monoclinic BaCaB4F16 [C2/m, No. 12] was studied in LDA (remark: doubtful), where its harmonic mean of the directional hole effective masses equals 3.422 m0.
Within LDA, the neutral Sb_Pt defect (site 2 of 5) in triclinic SrPt5Sb [P-1, No. 2] (42-atom cell, from the pure elements) (remark: doubtful: it includes the strain energy of another functional's geometry) is found to have a formation energy of 0.29 eV.
trigonal TaNbAgS4 [P3m1, No. 156] was studied in r2SCAN+D3(BJ)-ATM, where its formation energy per atom equals -1.11 eV/atom.
Within HSE, a (110)-oriented orthorhombic Fe2CoPtB2 surface [Fmm2, No. 42] (5.5 Å film) is found to have a total magnetic moment per atom of 1.23 μB/atom.
Within LDA, a (11-20)-oriented trigonal In3Cu2Co2Sb3 surface [P3m1, No. 156] (4.1 Å film) is found to have a calculated E_gap of 0.00 eV.
tetragonal Hf4Ta3MoNb4 [I4mm, No. 107] was studied in PET-OMat-S (machine-learned potential), where its formation energy per atom equals 0.06 eV/atom.
HfNbTi3C5 [I4mm] was studied in SevenNet-0 (machine-learned potential), where its arithmetic mean of the Voigt and Reuss shear moduli equals 150.2 GPa, its isotropic Young's modulus in the Voigt–Reuss–Hill (VRH) scheme equals 380.4 GPa, its elastic stiffness c11 equals 457.7 GPa, its elastic stiffness c12 equals 227.8 GPa, its elastic stiffness c13 equals 121.4 GPa and its elastic stiffness c33 equals 585.3 GPa.
The neutral Rh_Te defect (site 1 of 3) in monoclinic Rh3PtTe8 [C2/m, No. 12] (36-atom cell) was studied in r²SCAN, where its average outward breathing displacement of the defect's nearest neighbours equals -0.080 Å and its largest displacement of a host atom equals 0.791 Å.
Within GGA-PBEsol, a (010)-oriented film of Sr5Si4 (about 7 Å thick, with Ba for the outermost Sr) is found to have a mean NN distance of 2.844 Å, a z_max − z_min of the atomic positions of 5.388 Å and a separation between a replacement atom and the closest atom in the rest of the thin film of 3.307 Å.
A neutral Sc vacancy in ScPdZn4 [F-43m] (24-atom cell, from the pure elements) was studied in GGA-PBEsol, where its formation energy equals 1.22 eV.
Within r2SCAN+rVV10, a (001)-oriented monoclinic FePt3Ga surface [C2/c, No. 15] (8.7 Å film) (remark: doubtful: it includes the strain energy of another functional's geometry) is found to have a surface energy per unit area of 1.90 J/m2.
monoclinic WMo4S4Se6 [Cm, No. 8] was studied in r²SCAN (remark: doubtful), where its conduction-band effective mass equals 0.66 m0.
Within r²SCAN, a (100)-oriented tetragonal Be2SnGeP4 surface [I-4, No. 82] (5.3 Å film) (remark: doubtful: the cells may differ in a second way, such as a distortion that only some of them made, so their differences needn't come from the stated change) is found to have a conduction band minimum below the vacuum level of 4.57 eV.
Ac4O4Br3Cl [I4mm] was studied in MACE-MPA-0 (machine-learned potential), where its arithmetic mean of the Voigt and Reuss shear moduli equals 29.36 GPa, its isotropic Young's modulus in the Voigt–Reuss–Hill (VRH) scheme equals 75.74 GPa, its maximum zone-centre phonon frequency ω_max of the modelled cell equals 467.6 cm^-1, its energy of mixing ΔE_mix (reference states: AcOBr and AcOCl, both in space group P4/nmm) equals 3.301 meV/atom, its VRH Poisson's ratio equals 0.290 and its longitudinal wave velocity of the polycrystalline aggregate equals 3.636 km s⁻¹.
Within TASK, the F_O defect (4-fold site) in monoclinic Ba2LaSbO6 [C2/m, No. 12] (1 in 24) is found to have a calculated maximum bandgap in the neighbourhood of the Fermi energy of 3.321 eV and a calculated gap between the highest occupied and lowest unoccupied levels of 0.000 eV.
Within HSE, hexagonal YSc2Al6 [P6/mmm, No. 191] (remark: doubtful: it includes the strain energy of another functional's geometry) is found to have a formation energy per atom of -0.52 eV/atom.
Within HSE, W substituting for V (site 2 of 4) in Nb3V8Al [P3m1] (1 in 24) is found to have a substitution energy E_sub of 0.12 eV.
Within MACE-MPA-0 (machine-learned potential), rhombohedral Ca3Cu7MgZn [R3m, No. 160] is found to have a formation energy per atom of -0.13 eV/atom.
The neutral S_i defect in monoclinic KLaGeS4 [P2_1, No. 4] (28-atom cell, from the pure elements) was studied in r²SCAN, where its formation energy equals 0.66 eV.
Within SCAN+rVV10, a (100)-oriented monoclinic Pb3Sn2Se2Te3 surface [C2/m, No. 12] (6.4 Å film) is found to have a conduction band minimum below the vacuum level of 4.32 eV.
A neutral W-on-Nb antisite in Nb3W [R-3m] (32-atom cell) was studied in r2SCAN+SOC, where its average DOS within approximately ±0.4 eV of the Fermi level equals 1.050 states/eV per atom.
tetragonal Hf2NiSi2 [P4/mbm, No. 127] was studied in PET-OMat-S (machine-learned potential), where its formation energy per atom equals -0.77 eV/atom.
The (010) surface of TiSiO4 [Cmmm] (6.3 Å film) was studied in r²SCAN, where its mean NN distance equals 1.778 Å, its slab thickness between the outermost nuclei equals 5.686 Å and its shortest interatomic distance equals 1.680 Å.
The neutral Zn_Cd defect (site 2 of 4) in monoclinic Cd4ZnSTe4 [Cm, No. 8] (30-atom cell) was studied in r²SCAN, where its average outward breathing displacement of the defect's nearest neighbours equals -0.149 Å and its largest displacement of a host atom equals 0.172 Å.